Simulation summary

r2SCAN+rVV10 run on C2H12Ga2N2 [P21/c] (remark: doubtful) finished: hole mass (harmonic mean over directions) = 2.461 m_e
r2SCAN+D3(BJ) run on trigonal Mg2In2O3Te2 [P-3m1] finished: density = 5.905 g/cm³, mean distance to the nearest neighbour = 2.281 Å, lattice constant a = 3.100 Å, lattice constant c = 19.65 Å, mean distance from the O site to its first shell of neighbours = 2.098 Å
WC run on HgZn4Te5 [R3m], +1% uniaxial strain along [0001] finished: computed band gap = 0.4 eV
DFT (LDA) run on rhombohedral BiTl2FeO6 [R3] (remark: not the ground state; doubtful: it includes the strain energy of another functional's geometry) finished: formation energy = -1.1 eV/atom